## monoclinic HfO2 in P21/c, N on O's site next to Nb on Hf's site, charge -1, spin 1/2, on the O site with 4 Hf at a mean 2.20 Å, about C1 symmetry, nucleus: O with 2 Hf at 2.01 to 2.14 Å and 1 Nb at 2.05 Å, 2.05 Å from the atom with the most spin
DD-PBE0 on HSE06 geometries results
¹⁷O A_iso: 2.77 MHz
¹⁷O anisotropic hfi parameter (A∥ − a)/2: -4.18 MHz
Voronoi spin population of the atom: 0.037 electrons

## an extra Pt atom in amorphous Ru72B28, relaxed from the largest voids, mean over sites
PBEsol on r²SCAN geometries results
remark: not checked against measurements; a learned potential made the glass; other atoms move most in some hops
E_sol at the TS of the minimum-barrier hop (vs. bulk Pt): 2.74 eV

## gas-phase IrHF5···AlH3 adduct formed prior to ligand exchange to IrH2F4 and AlH2F, total spin 3/2
ωB97X-D3(BJ) results
Ir–F distance (bond broken in the reaction): 2.20 Å
Mayer bond index of the Ir-F bond that the reaction cleaves: 0.18
Al–H distance (bond broken in the reaction): 1.67 Å
Mayer bond index of the Al-H bond that the reaction cleaves: 0.70
Ir-H bond distance (bond that forms during the reaction): 3.97 Å
bond order (Mayer) of the Ir–H bond formed on going from reactants to products: 0.00

## one adsorbed Al atom at an A-type step (square microfacet) of Al(111) with an alternating Al–W step edge
transition-state theory on RPBE with PBEsol's prefactor results
remark: the same calculation in r2SCAN+rVV10 missed its lab check on barriers; the adatom is metastable, as it's lower once it enters or rearranges the surface; the added element's arrangement is assumed
terrace diffusion hop rate per path at 25 °C: 1.2e+09 s⁻¹
terrace diffusion hop rate per path at 100 °C: 6.3e+09 s⁻¹
terrace diffusion hop rate per path at 250 °C: 4.2e+10 s⁻¹
terrace diffusion hop rate per path at 400 °C: 1.2e+11 s⁻¹

## In adatom on Pd(100)
transition-state theory on PBEsol results
remark: the same calculation in r2SCAN+rVV10 missed its lab check on barriers
adatom hop rate per path along the easy diffusion direction at 25 °C: 21 s⁻¹
adatom hop rate per path along the easy diffusion direction at 100 °C: 3900 s⁻¹
adatom hop rate per path along the easy diffusion direction at 250 °C: 1.4e+06 s⁻¹
adatom hop rate per path along the easy diffusion direction at 400 °C: 3.9e+07 s⁻¹

## hexagonal GaN, Be incorporated on the Ga sublattice neighboring interstitial F, charge -1, spin 1/2, about Cs symmetry, nucleus: N with 3 Ga at 1.87 to 1.92 Å and 1 F at 2.05 Å, with the most spin
DFT-HSE06 results
isotropic hyperfine parameter A_iso of ¹⁴N: 32.4 MHz
¹⁴N anisotropic hyperfine constant b (A∥ = a + 2b): 38.7 MHz
¹⁴N NQCC: 3.68 MHz
electric field gradient asymmetry parameter: 0.01
Voronoi spin population of the atom: 0.766 electrons
s-projected spin magnetization within the atom's PAW sphere: 0.022 electrons

## GeSe with an amorphous structure, reaction Ge-Se + HF → Ge-F + H-Se of one molecule with one Ge-Se bond, a 2.4 Å bond chosen as representative, in a 96° Ge–Se–Ge bridge, with 2 Se and 2 Ge on the attacked Ge and 2 Ge on the leaving Se
rev-vdW-DF2 on r²SCAN+rVV10 geometries results
remark: the same calculation in r2SCAN+rVV10 missed its lab check on reaction energies; a learned potential made the glass; the attacked bond doesn't fully break
ΔEr with respect to the isolated gas molecule and the empty glass host (exothermic if < 0): 0.53 eV

## ZrSi2 in Cmcm, dissolved Ru, rich limits set by the pure elements or spontaneous vacancies, ignoring other compounds
optB86b-vdW on r²SCAN geometries results
remark: the same calculation in r2SCAN missed its lab check
activation energy for Zr-vacancy-mediated diffusion at equilibrium under Zr-rich conditions, referenced to the most stable site: 10.20 eV
Si-rich equilibrium activation enthalpy of diffusion via V_Zr, with its most stable site as the zero of energy: 6.18 eV